compound	space group	method	cell volume per atom [Å³/atom]
Pd7In	I4/mmm	MACE-MPA-0 (machine-learned potential)	16.0